Computed values

Task: estimate the PET-MAD-S 1.6 (machine-learned potential) result for A15 Zr3Sn.
Answer: E_f -0.43 eV/atom

Task: estimate the DFT (r2SCAN) result for RuIr (space group P-3m1) (remark: doubtful: it includes the strain energy of another functional's geometry).
Answer: E_f -0.02 eV/atom